Calculated properties

crystal; symmetry; system; theory; remark; net spin moment of the cell [μB]; largest spin moment on one atom [μB]
orthorhombic Bi2S4Sr; Cmcm; As on the S site (As(S)) (next to 4 Bi), 12.5% As-doped; WC; -; 0.946; 0.428
ScNiF5; C2/c; neutral Ni-on-Sc antisite, 28-atom cell; r2SCAN+rVV10; not the ground state; 11; 1.893
hexagonal N4NbTa2V; P-6m2; Fe on the vanadium site (Fe(V)), 1-in-4 replacement; WC; doubtful: the moment doesn't fit the electron count, so bands are partly filled on this k-mesh; 2.871; 2.845
monoclinic BaHfO6SrZr; P21; Sc on the Ba site (Sc(Ba)), 1-in-4 replacement; DFT (r2SCAN); -; 0.999; 0.485
hexagonal AlAsCaO; P63mc; neutral native Al interstitial (Al(i)), 32-atom supercell; DFT-PBEsol; doubtful; 0.296; 0.008
BaBr2F8; I-4; neutral Ba vacancy (8-fold site), 44-atom cell; DFT (r2SCAN); -; 2; 0.081
GeSi5; R3; neutral Ge vacancy (site 1 of 2), 48-atom cell; DFT (r2SCAN); -; 2; 0.267
CsBF4; Pnma; Ra substituting for Cs, 1 in 4; B3PW91; doubtful; 0.000; 0.000